Simulation summary

Calculations on PbTe<sub>2</sub>Zn in R-3m, #166 (same cell size and shape as CdZnTe<sub>2</sub>) with DFT (r2SCAN) yield a density of states within about 0.2 eV of the Fermi level of 0.143 states/eV per atom. With DFT (PBE), we obtain for LiNbS<sub>3</sub> in R3c, #161 a volume of 19.6 Å³/atom.